When the gas-phase dissociation AlMe3(NH3) → AlMe3 + NH3 is calculated with PBE0-D3(BJ)//ωB97X-D3(BJ) (remark: not checked against measurements), the bond dissociation energy at 0 K is 0.99 eV.
We ran HSE06 on r2SCAN geometries on an O atom (bonded to 1 In and 3 Zn; 3.40 Å from the defect) at interstitial H (charge +1; as a hydroxyl; nearest metals Zn at 2.4 Å, Zn at 2.6 Å, Zn at 2.6 Å, Zn at 2.6 Å and Zn at 2.7 Å) in a-In-Zn-O (cation ratio In:Zn = 1:2) (remark: such values missed their lab check; a learned potential made the glass; the structure isn't a minimum in HSE06) and found that its quadrupole coupling C_Q of ¹⁷O is -3.61 MHz.
When Me-amd/RhAl(110) (Al/Rh-terminated) (1.77 nm² cell, Me-amd: N,N'-dimethylacetamidinate) is calculated with rev-vdW-DF2 (remark: not checked against measurements), the mean formation energy per adsorbate (0.6 per nm², against CH4(g), NH3(g) and H2(g)) is 3.13 eV, the mean formation energy per adsorbate (1.1 per nm², against CH4(g), NH3(g) and H2(g)) is 3.15 eV, the mean formation energy per adsorbate (1.7 per nm², against CH4(g), NH3(g) and H2(g)) is 3.17 eV, the mean formation energy per adsorbate (2.3 per nm², against CH4(g), NH3(g) and H2(g)) is 3.19 eV, the mean formation energy per adsorbate (2.8 per nm², against CH4(g), NH3(g) and H2(g)) is 3.23 eV and the mean formation energy per adsorbate (3.4 per nm², against CH4(g), NH3(g) and H2(g)) is 3.26 eV.
When the reaction O-H* + MoCl5 → O-MoCl4* + HCl at a full inhibitor layer of dichlorodimethylsilane (bound by SiMe2Cl2 + H* → SiC2H6Cl* + HCl; 2.8 per nm²) on amorphous SiO2 with 4.1 OH per nm² (1.45 nm² cell, gas at 10 Pa) is calculated with transition-state theory on optB88-vdW//r2SCAN+rVV10 (remark: not checked against measurements; one patch of a glass that a learned potential made; the slab has a lower form; with estimated vibrations), the log10 of the net rate per site in s⁻¹, ignoring competing reactions (250 °C) is -7.9, the log10 of the net rate per site in s⁻¹, ignoring competing reactions (400 °C) is -6.6 and the log10 of the net rate per site in s⁻¹, ignoring competing reactions (550 °C) is -5.7.
We ran LAK ΔSCF on r2SCAN geometries on an In atom (with a share of the trapped electrons; neighbours O at 2.15, 2.21, 2.21 and 2.25 Å; nearest metal In at 3.01 Å; 1.31 Å from the defect) at an O vacancy (charge 0; the missing O was bonded to 3 In; nearest metals In at 1.3 Å, In at 1.9 Å, In at 2.6 Å, In at 3.6 Å and Zn at 3.8 Å) in amorphous In-Ga-Zn-O (In:Ga:Zn = 3:1:2) (remark: not checked against measurements; a learned potential made the glass) and found that its core-level In 3d binding-energy shift (relative to its element's mean in the defect-free film) is -0.26 eV.
We ran r2SCAN molecular dynamics on one impact of a neutral 25 eV O atom on clean Cu(111) surface (incident along the normal, aimed at a point 0.1 Å from the highest Cu atom, on a line that passes 0.10 Å from Cu at the top and 1.36 Å from Cu 2.1 Å below the top, slab at 0 K) (remark: not checked against measurements; one trajectory, not a mean) and found that its kinetic energy of the reflected O is 9.02 eV, its share of its energy that the reflected O keeps is 36.1 %, its exit angle of the reflected O (from the normal) is 21 degrees and its scattering angle of the reflected O (from its incident direction) is 159 degrees.
When a full inhibitor layer of 3-hexyne (bound by hexyne → C6H9* + ½ H2) on bare W(110) (1.48 nm² cell, 3.4 molecules per nm²) is calculated with r2SCAN+rVV10, the mean length of the C-W bonds to the surface is 2.26 Å, the mean Bader charge of a molecule's largest adsorbed fragment is -1.44 e and the change in the cell's dipole moment from the uninhibited surface (positive if its positive end points outward) is 1.17 e Å.
We ran ωB97M-V//ωB97X-D3(BJ) on gaseous HfCl3(NH2) (name: amidotrichlorohafnium) (remark: not checked against measurements) and found that its vertical ionization energy is 10.46 eV, its adiabatic ionization energy is 9.85 eV, its vertical electron affinity is 0.05 eV, its adiabatic electron affinity is 0.68 eV and its anion vertical detachment energy is 2.15 eV.
When the aqueous etch step in which water breaks the Ge-H bond of SiGe (modeled as the cluster Ge(SiH3)F2-H) (3 further explicit waters, in pure water, associative path) is calculated with r2SCAN-D4/SMD//B3LYP-D4 (remark: this method missed its lab check; ωB97M-V's barriers for Ge and SiGe are far above those from measured etch rates), the Gibbs energy barrier at 25 °C (largest rise from the reactants or any minimum reached first) is 88.9 kJ/mol and the log10 of the Eyring rate per bond in s⁻¹ (25 °C, in pure water) is -2.8.
We ran binary-encounter-Bethe (BEB) theory on Hartree-Fock orbitals with an ωB97M-V threshold on gaseous B(OEt) (name: ethoxoboron) (remark: not checked against measurements) and found that its electron-impact ionization rate coefficient (Maxwellian electrons, kT = 2 eV) is 2.5e-16 m³/s, its electron-impact ionization rate coefficient (Maxwellian electrons, kT = 3 eV) is 1.8e-15 m³/s, its electron-impact ionization rate coefficient (Maxwellian electrons, kT = 5 eV) is 1.1e-14 m³/s and its electron-impact ionization rate coefficient (Maxwellian electrons, kT = 10 eV) is 5.4e-14 m³/s.
We ran r2SCAN+rVV10 on one Mo atom on free-standing monolayer 1T-PtSe2 with one Pt vacancy (where it lands from above) (remark: this method missed its lab check) and found that its height above the sheet's mid-plane is 2.47 Å.
We ran rev-vdW-DF2 on an adsorbed layer of CHC on Si-terminated MnP-type RhSi(011), indexed with b < a < c (1.58 nm² cell) (remark: not checked against measurements) and found that its mean formation energy per adsorbate (0.6 per nm², against CH4(g) and H2(g)) is 3.32 eV, its mean formation energy per adsorbate (2.5 per nm², against CH4(g) and H2(g)) is 3.30 eV, its mean formation energy per adsorbate (3.2 per nm², against CH4(g) and H2(g)) is 3.46 eV, its mean formation energy per adsorbate (8.8 per nm², against CH4(g) and H2(g)) is 3.90 eV and its mean formation energy per adsorbate (10.1 per nm², against CH4(g) and H2(g)) is 3.95 eV.
When amorphous SiBCN with 8% H and one added Na atom (charge +1, mean over cells' lowest sites) is calculated with DFT-r2SCAN (remark: the glass is a bond-switching model; the guest binds to a flaw of the glass in some cells), the Bader charge of Na is 0.89 e and the net spin moment is 0 μB.
When an adatom of I on free-standing monolayer 2H-WS2 is calculated with DFT-HSE06 (remark: not checked against measurements), the binding energy of the free neutral atom to the sheet (positive if bound) is 0.23 eV.
When an O atom (bonded to 4 In; 3.51 Å from the defect) at an O vacancy (charge 0; the missing O was bonded to 3 In and 1 Ga; nearest metals In at 1.5 Å, In at 2.1 Å, In at 2.4 Å, Ga at 2.8 Å and In at 3.7 Å) in amorphous InGaZnO4 (cooled at 270 K/ps) is calculated with DFT-r2SCAN (remark: not checked against measurements; a learned potential made the glass; with the core hole its sign may differ), the initial-state O 1s binding-energy shift (relative to its element's mean in the defect-free film) is 0.06 eV and the initial-state O 1s binding-energy shift (relative to the same atom without the defect) is 0.04 eV.
When Sb single atom + V_S(top) + V_S(bottom), nearest pair, in free-standing 1T-ZrS2 monolayer is calculated with r2SCAN+rVV10 (remark: this method missed its lab check; may not be converged; the empty opening is metastable), the binding energy (at its deepest site, against the free atom, positive if bound) is 3.94 eV, the energy relative to the free atom (at the transition state for passing through) is -2.04 eV, the energy relative to bulk Sb (at its deepest site) is -1.15 eV, the energy relative to bulk Sb (at the transition state for passing through) is 0.75 eV, the energy relative to an adatom on the pristine sheet (at its deepest site) is -3.55 eV and the energy relative to an adatom on the pristine sheet (at the transition state for passing through) is -1.65 eV.
When an O vacancy near the interface of orthorhombic Hf0.5Zr0.5O2(100) on amorphous SiO2 (0.3 Å into the orthorhombic Hf0.5Zr0.5O2 from interface 1, at a site bonded to 1 Hf + 1 Si + 1 Zr) is calculated with DFT-HSE06 (remark: one site in one model; this method missed its lab check; includes rebonding), the vertical level above valence band of orthorhombic Hf0.5Zr0.5O2 (charge 0 to -1) is 5.80 eV, the relaxation energy after the vertical transition (charge 0 to -1) is 0.78 eV, the vertical level above valence band of orthorhombic Hf0.5Zr0.5O2 (charge -1 to 0) is 3.16 eV, the relaxation energy after the vertical transition (charge -1 to 0) is 1.86 eV and the mass-weighted displacement ΔQ between the charge states (0/-1) is 6.1 amu^½ Å.
When a 3-layer stack of InSe in AbbA BccB CbbC stacking (sites lettered from the bottom, anions in capitals) is calculated with HSE06 on r2SCAN+rVV10 geometries (remark: not checked against measurements), the theoretical band gap is 1.6 eV.
When the reaction RuCpEt(CO)2 → Ru(C5H5)Et(CO)* + CO (RuCpEt(CO)2 = dicarbonyl(cyclopentadienyl)(ethyl)ruthenium) on amorphous Al2O3 with 7.2 OH per 100 Å² of surface (1.11 nm² cell, gas at 10 Pa) is calculated with transition-state theory on optB88-vdW//r2SCAN+rVV10 (remark: r2SCAN+rVV10 missed its lab check on sticking probabilities; includes a surface proton's move; one patch of a glass that a learned potential made; the slab has a lower form; with estimated vibrations), the log10 of the net rate per site in s⁻¹, ignoring competing reactions (150 °C) is -13.4, the log10 of the net rate per site in s⁻¹, ignoring competing reactions (250 °C) is -11.2, the log10 of the net rate per site in s⁻¹, ignoring competing reactions (350 °C) is -9.7 and the log10 of the net rate per site in s⁻¹, ignoring competing reactions (450 °C) is -8.6.
We ran r2SCAN + spin-orbit coupling on NbRh [P2/m] (r2SCAN structure, axes b < a < c) (remark: the lattice has imaginary phonons at 295 K in one or more functionals) and found that its mean Fermi velocity is 4.66 ×10⁵ m/s.
We ran harmonic transition-state theory on rev-vdW-DF2 on the reaction cyclo[CH2CH2CH2CH2CH]* → cyclo[CH2CH2CH2CHCH]* + H* on Rh(211) (remark: this method missed its lab check on barriers) and found that its log10 of the forward rate constant in s⁻¹ (200 °C) is 13.0, its log10 of the forward rate constant in s⁻¹ (300 °C) is 13.1, its log10 of the forward rate constant in s⁻¹ (400 °C) is 13.1 and its log10 of the backward rate constant in s⁻¹ (300 °C, per site at unit coverages) is 7.5.
When one He atom in a-Al2SiO5 (at one cell's bottleneck, in a ring of 2 Al, 3 Si and 5 O atoms, centred 1.67 Å from the nearest atom of the undisturbed glass, closest contact He to O 2.08 Å) is calculated with r2SCAN+rVV10 (remark: a learned potential made the glass), the length of the hop over the barrier is 5.3 Å, the largest net move of an atom of the glass in the hop over the barrier is 0.2 Å, the barrier of that single hop from its shallower side (at coarser settings) is 0.83 eV and the barrier of that single hop from its deeper side (at coarser settings) is 0.88 eV.
We ran CCSD(T)//ωB97X-D3(BJ) on the gas-phase dissociative ionization e⁻ + InMe(OiPr) → In(OiPr) + CH3⁺ + 2 e⁻ (remark: not checked against measurements) and found that its thermochemical threshold energy at 0 K is 10.40 eV.
We ran collision-limit rate theory on ωB97M-V//ωB97X-D3(BJ) on the gas-phase reaction CuI + CH3OH → Cu(CH3O) + HI (remark: this method missed its lab check on rates; no saddle was found, and the real rate may be far lower) and found that its log10 of an upper bound on the rate constant in cm³ molecule⁻¹ s⁻¹ (100 °C, high-pressure limit) is -33.6, its log10 of an upper bound on the rate constant in cm³ molecule⁻¹ s⁻¹ (200 °C, high-pressure limit) is -28.5, its log10 of an upper bound on the rate constant in cm³ molecule⁻¹ s⁻¹ (300 °C, high-pressure limit) is -25.1 and its log10 of an upper bound on the rate constant in cm³ molecule⁻¹ s⁻¹ (400 °C, high-pressure limit) is -22.8.